formula & symmetry & method & result \\
\hline
AgCoO$_4$ & Amm2 & rev-vdW-DF2 & E$_f$ -0.29 eV atom⁻¹ \\
H$_3$ILi$_4$O$_3$ & P2$_1$/m & PW91 & bulk elastic modulus 20 GPa \\